Calculated properties

amorphous InGaZnO4 (cooled at 270 K/ps), Zn atom (bonded to 4 O; 3.93 Å from the defect) at interstitial H (charge -1; as a hydroxyl; nearest metals Zn at 2.6 Å, In at 2.6 Å, In at 2.7 Å, Ga at 3.0 Å and In at 3.4 Å) | LAK on r2SCAN geometries (remark: such values missed their lab check; a learned potential made the glass; metals trap two of the electrons, and in HSE06 such forms are almost never as stable as charge +1) | quadrupole coupling C_Q of ⁶⁷Zn: 43.9 MHz